Simulation summary

Formula & Space group & Case & Functional & Result \\
\hline
ordered Hf$_{0.5}$Zr$_{0.5}$Se$_2$ & No. 10 & - & rev-vdW-DF2 & theoretical density 6.48 g/cc; energy relative to the most stable decomposition products 0 meV/atom \\
RbPSeS2 & Immm & Si on P's site & the study of a defect (r2SCAN+rVV10, against HSE06's band edges, with one trapped carrier's self-interaction removed) & defect formation energy E$_f$ (E$_F$ at midgap, most favorable chemical potentials) 0.95 eV \\
Li$_3$Ge & No. 166 & - & DFT-r2SCAN & cell volume per atom 15.0 A^3/atom \\
trirutile Ta$_2$VO$_6$ (100) & - & - & DFT-r2SCAN & surface energy σ 1.42 J/m² \\
ordered Ge$_{0.75}$Si$_{0.25}$O$_2$ & No. 113 & - & DFT-HSE06 & calculated minimum direct band gap 4.41 eV \\
Y$_{10}$Al$_3$Th$_4$N$_{12}$ & No. 164 & - & DFT-r2SCAN & theoretical density 7.09 g/cc; energy relative to the most stable decomposition products 81 meV/atom; cohesive energy (E$_{coh}$) 6.19 eV per atom; electronic density of states at the Fermi level N(E$_F$) 0.28 per eV per atom \\
MnPd$_{12}$Bi$_3$ & No. 123 & - & DFT-r2SCAN & shear elastic modulus 46 GPa; elastic modulus 126 GPa \\
Zn$_8$Ga$_3$CrO$_8$N$_4$ & No. 1 & - & DFT-r2SCAN & incompressibility 162 GPa \\
Sm4Re3Al5 & C2221 & - & DFT-PBEsol & theoretical density 9.18 g/cc; energy relative to the most stable decomposition products 34 meV/atom; electronic density of states at the Fermi level N(E$_F$) 0.62 per eV per atom \\
CsLaAu$_2$Bi$_2$ & No. 194 & - & DFT-r2SCAN & shear elastic modulus 17 GPa; elastic modulus 44 GPa \\
Y$_2$HfS$_5$ & No. 12 & - & DFT-r2SCAN & magnetic moment 0.00 μB/atom \\
KNaGa2Ti4O12 & P21/m & - & r2SCAN+rVV10 & magnetic moment 0.00 μB/atom \\